{"compound": "InB2P2Sb", "space_group": "P3m1", "method": "DFT (PBEsol)", "Debye temperature Θ_D from the average sound velocity [K]": 388.1}
{"compound": "Zr2TiNi", "space_group": "P4/mmm", "method": "EAM (force field)", "atomic volume [A^3/atom]": 18}
{"compound": "Ge3Si", "space_group": "Pmma", "system": "biaxially strained by +3% in the (010) plane", "method": "Tersoff (force field)", "atomic volume [A^3/atom]": 23}
{"compound": "MgAgZn", "space_group": "Imma", "method": "WC", "N(E) within ~0.2 eV of E_F [states/eV per atom]": 0.261}
{"compound": "LaSbAs2O8", "space_group": "I-4", "method": "MACE-MPA-0+D3(BJ) (machine-learned potential)", "formation energy per atom [eV per atom]": -2.0}
{"compound": "EuIr3B2", "space_group": "P6/mmm", "method": "DFT (PBEsol)", "formation energy per atom [eV per atom]": -0.6}
{"compound": "In3Al2P5", "space_group": "I-4m2", "method": "r2SCAN+D4", "softest optical mode frequency at q = 0 (negative if unstable) [cm^-1]": 58.61, "mean high-frequency relative permittivity": 8.550, "directionally averaged long-wavelength refractive index": 2.924}
{"compound": "KNiF2Cl2", "space_group": "P4/mmm", "method": "PET-OMat-S (machine-learned potential)", "remark": "without LO-TO splitting", "highest-frequency Γ mode without LO–TO splitting [cm^-1]": 419}
{"compound": "Li2Zn2AsP", "space_group": "Cm", "system": "uniaxial strain ε = +2.4% along [100]", "method": "r2SCANh", "theoretical E_g^dir [eV]": 1.869}
{"compound": "Mg3Zn3S2Se4", "space_group": "Cm", "system": "uniaxial strain ε = +2% along [010]", "method": "hybrid DFT (HSE06)", "theoretical electronic band gap [eV]": 3.0}
{"compound": "Ti3TaIn2", "space_group": "P-3m1", "method": "hybrid DFT (HSE06)", "incompressibility [GPa]": 131}
{"compound": "Rb2CaCdF6", "space_group": "Fm-3m", "method": "DFT (PBEsol)", "theoretical electronic band gap [eV]": 5.0}